{"compound": "tetragonal LuCuOTe", "space_group": "P4/nmm, no. 129", "method": "r²SCAN", "effective mass of electrons [m0]": 1.04}
{"compound": "FrCdICl2", "space_group": "P4/mmm", "method": "LDA+SOC", "effective mass of electrons [m0]": 0.16}
{"compound": "monoclinic Mg2Nb2O7", "space_group": "C2/m, no. 12", "method": "vdW-DF-cx", "effective mass of electrons [m0]": 1.87}
{"compound": "monoclinic KTiO3", "space_group": "C2/m, no. 12", "method": "r2SCAN-L", "remark": "doubtful", "effective mass of electrons [m0]": 1.45}
{"compound": "rhombohedral Al4TeSeS2", "space_group": "R3m, no. 160", "method": "vdW-DF3-opt2", "effective mass of electrons [m0]": 0.47}
{"compound": "cubic LiNbIrIn", "space_group": "F-43m, no. 216", "method": "BEEF-vdW", "effective mass of electrons [m0]": 0.33}
{"compound": "monoclinic RbIBr", "space_group": "C2/m, no. 12", "method": "N12", "effective mass of electrons [m0]": 0.78}
{"compound": "monoclinic HfZrSnS6", "space_group": "Cm, no. 8", "method": "r2SCAN+rVV10+SOC", "effective mass of electrons [m0]": 0.58}
{"compound": "rhombohedral CsBiS2", "space_group": "R3m, no. 160", "method": "GGA-PBEsol", "effective mass of electrons [m0]": 0.22}
{"compound": "ScInNb2O8", "space_group": "P2", "method": "LDA", "effective mass of electrons [m0]": 1.79}
{"compound": "orthorhombic CsRb2MgI5", "space_group": "Immm, no. 71", "method": "GGA-PBEsol", "effective mass of electrons [m0]": 0.38}
{"compound": "orthorhombic HgZn3S2Se2", "space_group": "Cmm2, no. 35", "method": "HISS", "effective mass of electrons [m0]": 0.15}